Simulation summary

When the (001) PdCoSi2 surface (space group P21) (4.6-Å-thick slab) is calculated with r2SCAN meta-GGA (remark: doubtful: it includes the strain energy of another functional's geometry), the surface energy per unit area is 1.0 J/m².
When the (110) ordered PbTe0.5S0.5 surface (space group P4/mmm) (9.4-Å-thick slab) is calculated with rev-vdW-DF2, the IP is 4.4 eV.